orthorhombic NdMoN<sub>3</sub> in No. 33 | DFT-r2SCAN (remark: 4f moments left out) | magnetization M: 0.00 Bohr magnetons per atom